Computed values

r²SCAN ΔSCF on r²SCAN+rVV10 geometries gives a surface Hf atom (bonded to 6 O, and to N of the adsorbate; 1.5 Å below the adsorbate-free surface's top heavy atom) beside the adsorbed product of the step O-W(NtBu)2(NMe2)* + H2O → O-W(NtBu)2(OH)* + HNMe2 (earlier: W(NtBu)2(NMe2)2 binds at O-H and loses NMe2 as HNMe2) on hydroxylated monoclinic HfO2(-111) surface (2.3 terminal OH/nm², 2.3 bridging OH/nm²) (surface coverage 0.76 nm⁻²) (remark: its lab check passed, but had no case like this; its calibration, in a metal, may not carry over; the product may have lower forms; less sure for a transition metal in a compound) a Hf 4f7/2 BE (vs. E_vac of the adsorbate-free surface, one-point calibration to experiment) of 21.55 eV.